amorphous-phase Ga₂O₃, Ga atom (neighbours O at 1.83, 1.83 and 1.94 Å; H at 1.58 Å; nearest metal Ga at 3.05 Å; 1.58 Å from the defect) at an O vacancy holding one H (charge +1; as H on metal; the missing O was bonded to 3 Ga; nearest metals Ga at 1.9 Å, Ga at 2.2 Å, Ga at 2.6 Å, Ga at 2.7 Å and Ga at 2.9 Å) by LAK ΔSCF on r2SCAN geometries (remark: not checked against measurements; a learned potential made the glass; without the cell's charged background, about 0.2 eV higher per unit of positive charge) → Ga 2p chemical shift in binding energy, referenced to the average of all Ga sites in the defect-free film -0.23 eV
β-Si₃N₄(0001) with 6.0 NH₂/nm² and 6.0 NH/nm², band of the Si-N stretch of NH2 bonded to Si (one mode per cell) at the reacting site after the step N-Hf(NH2)(NMe2)2* + NH3 → N-Hf(NH2)2(NMe2)* + HNMe2 (earlier: Hf(NMe2)4 binds at N-H and loses NMe2 as HNMe2, then NH3 replaces the grafted group's NMe2 with NH2, releasing HNMe2), computational cell 1.5 nm² in area by DFT-PBEsol (remark: not checked against measurements; another conformer than in r2SCAN+rVV10; the product may have lower forms) → out-of-plane IR intensity per cell 6.8 km/mol
OH-terminated α-Al₂O₃(0001) with terminal and bridging OH densities of 5.1 and 5.1 nm⁻², respectively, C atom (in C3H9Si; bonded to 3 H and Si; one of 3 alike) of the adsorbed product of the step O-H* + SiMe3(NMe2) → O-SiMe3* + HNMe2, surface concentration Γ = 0.73 nm⁻² by HSE06 ΔSCF on r2SCAN+rVV10 geometries (remark: not checked against measurements; the product may have lower forms) → C 1s core-level shift relative to C bonded to 3 H and one Si in gas-phase SiMe3(NMe2) -0.38 eV
amorphous indium gallium zinc oxide with an atomic ratio of In:Ga:Zn = 3:2:1, In atom (bonded to 5 O; 2.83 Å from the defect) at interstitial H (charge -1; as H on metal; nearest metals Zn at 1.6 Å, In at 1.9 Å, In at 2.8 Å, Ga at 3.1 Å and In at 3.4 Å) by LAK on r2SCAN geometries (remark: such values missed their lab check, which had only other elements; a learned potential made the glass; usually not the lowest form at this charge; includes a lasting rearrangement of the glass) → ¹¹⁵In C_Q 248 MHz
reaction Ru(dmbd)(CO)3* → Ru(dmbd)(CO)2* + CO* on Al-terminated RuAl(100) precovered with 14.9 Al per nm², 1.61 nm² cell, dmbd: 2,3-dimethylbutadiene by harmonic transition-state theory on r2SCAN+rVV10//rev-vdW-DF2 (remark: the same calculation in rev-vdW-DF2 missed its lab check on clean surfaces' barriers; the surface itself rearranges; an adsorbed state may be short-lived; the saddle has no imaginary mode on a rigid slab; the layer is metastable; the saddle is mainly another motion than the bond's breaking; may be too fast, as any rise to the separated fragments isn't counted) → log10 of the rate constant of the forward reaction in s⁻¹ at 200 °C 3.9, log10 of the rate constant of the forward reaction in s⁻¹ at 300 °C 5.4, log10 of the rate constant of the forward reaction in s⁻¹ at 400 °C 6.5
amorphous InGaZnO4 (cooled at 3 K/ps), Ga atom (bonded to 4 O; 3.71 Å from the defect) at an O vacancy (charge +2; the missing O was bonded to 2 Ga and 2 Zn; nearest metals Ga at 2.1 Å, Zn at 2.2 Å, Zn at 2.3 Å, Ga at 2.4 Å and In at 3.4 Å) by LAK on r2SCAN geometries (remark: such values missed their lab check; a learned potential made the glass) → ⁷¹Ga C_Q 18.7 MHz
borosilicate glass (Si₃₀B₈O₇₂ model, Si:B = 15:4), reaction Si-O + H2 → Si-H + H-O of one molecule with one Si-O bond, mean value for 3 representative bonds by PBE0-D3(BJ) on r2SCAN+rVV10 geometries (remark: barely checked against measurements; the glass is a bond-switching model; probably about 0.2 eV too low, to judge by coupled cluster on molecules) → TS energy (relative to the isolated molecule and bare glass) 2.62 eV, activation energy Ea from the lowest-energy pre-reaction state at the bond 2.66 eV
NbAl3 (I4/mmm), D022 structure, in tension along [111], other stresses relaxed by DFT-r2SCAN (remark: past the first instability in r2SCAN) → volumetric strain at a tensile strain of 30% 18.9 %
ordered Mg₀.₅Zn₀.₅O (#26), molybdenum incorporated on the zinc sublattice (Mo_Zn), ordered phase of the alloy by r2SCAN with HSE06 band edges (remark: an unsure finite-size correction; such peaks were too low in GaN) → peak photon energy emitted if electron capture by the +3 charge state is radiative 1.48 eV
chlorine loss from adsorbed SiH₂Cl₂ (SiH₂Cl₂* → SiH₂Cl* + Cl*) on the Si-terminated C54-TiSi₂(111) slab carrying 10.3 preadsorbed CH₃/nm², slab area 1.36 × 10⁻¹⁴ cm² per cell by optB88-vdW//rev-vdW-DF2 (remark: the same calculation in rev-vdW-DF2 missed its lab check on clean surfaces' barriers; the surface itself rearranges; the layer rearranges into a higher form than its reference, and a lower one may exist; an adsorbed state may be short-lived; the layer has a lower arrangement that the search missed; the layer rearranges into a lower form than its reference; may include a further rebuilding of the surface; the barrier may be too low, as DFT didn't follow the whole path) → reverse barrier referenced to the products adsorbed separately 1.34 eV
amorphous Ga-Zn-O with Ga:Zn = 1:2, O atom (neighbours Ga at 1.89 Å (which has 3 O), Zn at 1.99 Å (4 O), Zn at 2.03 Å (5 O), Zn at 2.22 Å (4 O); 3.15 Å from the defect) at an O vacancy (charge +1; the missing O was bonded to 2 Ga and 1 Zn; nearest metals Zn at 1.4 Å, Ga at 2.1 Å, Ga at 2.5 Å, Ga at 2.7 Å and Ga at 3.3 Å) by LAK on r2SCAN geometries (remark: a learned potential made the glass; this form is never the stable one in HSE06) → atomic s spin population ρs in the PAW sphere 0.006 electrons, p component of the local spin magnetization in the PAW sphere 0.075 electrons
magnesium at the coincidence-lattice interface of iridium (111) with the oxygen-terminated (0001) face of α-quartz SiO₂, most stable interstitial site, one solute atom per 0.83 nm², matched at 13:4 surface cells, rotated by 13.9°, SiO₂ strained by -0.4% and -0.4% by DFT-r2SCAN (remark: not checked against measurements; an idealized interface, with no sites tried inside the SiO2; the partner has distorted; an atom of the other material was displaced) → E_seg vs. substitutional solute in bulk Ir (E_seg < 0: segregation favored) -3.29 eV